DFT results

Mg3SeO6 (R3)
functional: r2SCAN meta-GGA
ΔHf: -2.08 eV/atom

CaAu4Bi (F-43m)
functional: r2SCAN meta-GGA
ΔHf: -0.43 eV/atom

CdAs2 (I4122)
functional: r²SCAN+rVV10
ΔHf: -0.13 eV/atom
lab value: formation enthalpy = -17.5 kJ/mol (tetragonal, 298 K)

LaCrO4 (I41/amd)
functional: r2SCAN meta-GGA
ΔHf: -2.83 eV/atom